First-principles data

compound; system; functional; remark; result
AlN(10-10) slab with a single H adsorbed on every top-layer N and a single NH2 on every top-layer Al; band of the symmetric N-H stretch of weakly hydrogen-bonded NH2 bonded to Al (6 modes per cell) at the reacting site before the step N-H* + MoO2Cl2 → N-MoO2Cl* + HCl, cell area 0.9 nm²; r2SCAN+rVV10; not checked against measurements; infrared band strength per cell for out-of-plane polarisation 1.3 km/mol
p(2×2) asymmetric-dimer phase of bare Si(100); band of the umbrella of CH3 bonded to Si (3 modes per cell) at the reacting site after the step SiMe3Cl → SiMe3* + Cl*, cell area 1.2 nm²; GGA-PBEsol; "not checked against measurements; the product may have lower forms; rough, from few k-points"; infrared intensity per cell, sum of the two in-plane polarizations 78 km/mol
hydroxylated m-HfO2(-111) (2.3 terminal OH and 2.3 μ-OH per nm²); "band of the antisymmetric C-H stretch of CH3 bonded to N (the lower in wavenumber of 2 such; one mode per cell) at the reacting site after the step O-H* + SiMe2(NMe2)2 → O-SiMe2(NMe2)* + HNMe2, cell area 1.3 nm²"; r2SCAN+rVV10; "not checked against measurements; the product may have lower forms"; infrared band strength per cell for out-of-plane polarisation 6.9 km/mol
Q³ α-cristobalite SiO2(101) surface (4.9 SiOH nm⁻²); "band of the bend of OH bonded to Si (mixed with the motion of the slab's own bonds; the higher in wavenumber of 2 such; one mode per cell) at the reacting site before the step O-H* + Si(nPr)Cl3 → O-SiCl3* + C3H8, cell area 1.6 nm²"; GGA-PBEsol; "not checked against measurements; rough, from few k-points"; infrared intensity per cell, sum of the two in-plane polarizations 100 km/mol
hydroxylated bixbyite In2O3(111), with 3.4 bridging OH per nm²; "band of the bend of OH bonded to three In (the lower in wavenumber of 2 such; 3 modes per cell) at the reacting site after the step O-H* + HfCl4 → O-HfCl3* + HCl, 1.8 nm² cell"; rev-vdW-DF2; "not checked against measurements; noisy force constants; the product may have lower forms"; infrared band strength per cell for out-of-plane polarisation 32 km/mol
bare copper (111) substrate; band of the symmetric Hf-Cl stretch of Cl bonded to Hf (one mode per cell) at the reacting site after the step HfCl4 → HfCl3* + Cl*, cell area 0.9 nm²; rev-vdW-DF2; "not checked against measurements; the product may have lower forms"; infrared band strength per cell for out-of-plane polarisation 11 km/mol
OH/H-terminated Ge(100)-(2×1) (one of each per dimer, all OH on the same side of the dimer row); band of the antisymmetric C-H stretch of CH3 bonded to Si (6 modes per cell) at the reacting site after the step O-H* + SiMe3(NMe2) → O-SiMe3* + HNMe2, cell area 1.3 nm²; r2SCAN+rVV10; "not checked against measurements; this method's intensities are noisy on Si and Ge, and weak ones by twofold or more; the product may have lower forms"; infrared band strength per cell for out-of-plane polarisation 24 km/mol
bare ruthenium (0001) substrate; "band of the in-plane vibration of H bonded to three Ru (the lower in wavenumber of 2 such; one mode per cell) at the reacting site before the step NMe2* + H* → HNMe2 (earlier: HNMe2 dissociates at a bond to H), cell area 1.0 nm²"; GGA-PBEsol; not checked against measurements; infrared band strength per cell for out-of-plane polarisation 0.0 km/mol
β-Si3N4(0001) with 6.0 NH2 and 6.0 NH per nm²; band of the antisymmetric C-H stretch of CH3 bonded to Si (4 modes per cell) at the reacting site after the step N-H* + SiMe2(NMe2)2 → N-SiMe2(NMe2)* + HNMe2, 1.5 nm² cell; GGA-PBEsol; "not checked against measurements; the product may have lower forms"; infrared band strength per cell for out-of-plane polarisation 11 km/mol
hydroxylated α-Al2O3(0001) with terminal and bridging OH densities of 5.1 and 5.1 nm⁻²; "band of the bend of OH bonded to three Al (the lower in wavenumber of 2 such; 7 modes per cell), cell area 1.4 nm²"; r2SCAN+rVV10; not checked against measurements; infrared band strength per cell for out-of-plane polarisation 20 km/mol
amorphous Si2N2O with 1.7 NH2, 3.4 OH and 3.4 NH per nm²; "band of the O-H stretch of OH bonded to Si (the higher in wavenumber of 2 such; one mode per cell), 1.2 nm² cell"; GGA-PBEsol; "not checked against measurements; one small patch, and a learned potential made the glass; rough, from few k-points"; infrared intensity per cell, sum of the two in-plane polarizations 210 km/mol
otherwise hydrogen-terminated 4H-SiC(11-20) surface; "band of the bend of SiH bonded to three C (mixed with the motion of the slab's own bonds; skeletal bend at C bonded to four Si; the 2nd highest in wavenumber of 3 such; 8 modes per cell) at the reacting site after the step SiH4(g) → SiH3* + H* (at two bonded surface atoms (bare Si and bare C)), cell area 1.1 nm²"; GGA-PBEsol; "not checked against measurements; the product may have lower forms; less sure, as it couples to atoms that were held"; infrared band strength per cell for out-of-plane polarisation 17 km/mol